Computed values

We ran r²SCAN molecular dynamics on the As PKA in cubic Al1 As1 (space group No. 216) (primary knock-on atom with 4 bonds to Al, initial velocity along [-0.08 -1 -0.75], 33° from head-on with a bonded neighbor, aimed 0.6 Å wide of the As atom 4.0 Å ahead, 144-atom system at 0 K) (remark: not checked against measurements) and found that its energy stored in the relaxed damage (after a recoil of 46.9 eV) is 12.76 eV and its energy stored in the relaxed damage (after a recoil of 51.4 eV) is 7.84 eV.
When the N PKA in hexagonal Ga1 N1 (space group No. 186) (wurtzite phase, primary knock-on atom with 4 Ga nearest neighbors, 192-atom simulation cell, T = 0 K, initial velocity toward one of them ~3° off the bond, 3° from the vector to a nearest neighbor and 71° from the c-axis, aimed 0.1 Å wide of the Ga atom 1.9 Å ahead, one 29.7 eV recoil event) is calculated with RPBE on r²SCAN geometries (remark: not checked against measurements), the energy stored in the relaxed damage is 7.72 eV.
When the Ga PKA in cubic Ga1 Sb1 (space group No. 216) (struck atom bonded to 4 Sb, 24.8 eV transferred, single event, 144 atoms per cell, 0 K, initial momentum along [-1 0.15 0.55], 46° off the direction to a bonded atom, Sb lying 4.9 Å downrange at a lateral offset of 1.2 Å) is calculated with HSE06 on r²SCAN geometries (remark: not checked against measurements; the atoms were still rearranging at a trajectory's end), the energy stored in the relaxed damage is 1.55 eV.
We ran r²SCAN molecular dynamics on the Sb PKA in Sb2 Te3 (quintuple-layer tetradymite, 6 bonded Te, 140 atoms at 0 K with the r2SCAN+rVV10 lattice, PKA direction roughly 3° from [10-10], 42° from pointing at a bonded neighbour, its line passing 2.1 Å from the Te atom 2.4 Å ahead) (remark: not checked against measurements) and found that its energy stored in the relaxed damage (after a recoil of 9.95 eV) is 1.12 eV.